Simulation summary

| Formula | Space group | Case | Method | Remark | Substitution energy [eV] |
|---|---|---|---|---|---|
| Mo1 S1 Se3 W1 | Pmm2 | Sb replacing S (SbS), 1 in 8 | r2SCAN meta-GGA | doubtful: it includes the strain energy of another functional's geometry | 2.55 |